First-principles data

Q: What does PET-MAD-S 1.6 (machine-learned potential) give for Ga2AlInAs2BiSb (Pm)?
A: The formation energy per atom is -0.27 eV/atom.